First-principles data

| formula | symmetry | case | method | remark | mean κL at 300 K (BTE, PBEsol) [W/mK] | lattice thermal conductivity along the least conductive direction at 300 K (BTE, PBEsol) [W/mK] | ratio of highest to lowest directional lattice thermal conductivity at 300 K from the Boltzmann transport equation with PBEsol |
|---|---|---|---|---|---|---|---|
| HgSnAs₂ | No. 122 | temperature: 300 | Boltzmann equation in PBEsol | without scattering by electrons | 1.37 | 1.37 | 1.01 |